DFT results

With r²SCAN, we obtain for the Mn_Fe defect in iron(III) fluoride (I4₁/amd) (substitution level 1/8) a net μ_spin per cell of 1 Bohr magnetons and a maximum spin magnetic moment on a single atom of 4.155 Bohr magnetons.
Calculations on ordered AlP₀.₄Sb₀.₆ (Imm2) with r²SCAN yield a volumetric mass density of 3.658 g/cc, a mean distance to the closest neighbouring atom of 2.471 Å, a unit cell dimension a of 4.164 Å, a b-axis lattice constant of 20.81 Å, a c of 5.892 Å and an avg. distance from Al to its 4 NNs of 2.556 Å.
With DD-RSH-CAM, we obtain for a neutral P vacancy (site 2 of 2) in Sr4P2ClBr (P2/m) (32-atom cell) (remark: doubtful) a net μ_spin per cell of 0.500 Bohr magnetons and a maximum spin magnetic moment on a single atom of 0.016 Bohr magnetons.
Calculations on the (100) surface plane of Ni₅In (Cmmm) (7.3 Å thick film) with AM05 yield an average DOS within approximately ±0.2 eV of the Fermi level of 1.683 states/eV per atom, a spin polarization ratio near the Fermi energy of -55.05 % and a maximum spin magnetic moment on a single atom of 0.441 Bohr magnetons.
With GAM, we obtain for the Br_Mg defect in magnesium peroxide (Pa3̄) (substitution level 1/8) a substitutional energy of 8.5 eV.
With GGA-PBEsol, we obtain for Hf2VN2 (C2/m) an average DOS within approximately ±0.4 eV of the Fermi level of 0.427 states/eV per atom, a GH of 144.0 GPa, a VRH-averaged elastic modulus E of 357.7 GPa, a highest Gamma-point phonon wavenumber of the calculated cell of 663.8 cm⁻¹, an isotropic Poisson ratio (VRH) of 0.242 and a polycrystalline longitudinal elastic wave velocity vl of 5.989 km s⁻¹.
With AM05, we obtain for Pt2CuAl2 (P4/mbm) an average DOS within approximately ±0.4 eV of the Fermi level of 0.246 states/eV per atom.
Calculations on AgCuZnGeTe₄ (I4̄) with GGA-PBEsol yield a ΔHf of -0.1 eV/atom.
With GGA-PBEsol, we obtain for a neutral Hf-on-Nb antisite (site 1 of 2) in HfNb2VN4 (P3m1) (32-atom cell) an average DOS within approximately ±0.4 eV of the Fermi level of 0.338 states/eV per atom.
With HSE, we obtain for Li₅AlS₄ (P2₁/m) a theoretical widest band gap in the vicinity of the Fermi level of 4.682 eV and a theoretical highest occupied to lowest unoccupied eigenvalue gap of 4.682 eV.
With r²SCAN, we obtain for the neutral Nb_Ta defect (site 2 of 3) in Ta₅Nb₇ (Cmmm) (24-atom simulation cell) an average outward displacement of the defect's nearest neighbors of -0.007 Å and a displacement d_max of the most displaced host atom of 0.018 Å.
With r²SCAN, we obtain for the (112̄0) surface plane of ordered Hf₀.₅Ti₀.₅N (P6₃/mmc) (4.6 Å thick film) a mean distance to the closest neighbouring atom of 2.027 Å, an extent of the slab's atomic coordinates along the surface normal of 3.113 Å and a smallest interatomic separation of 1.924 Å.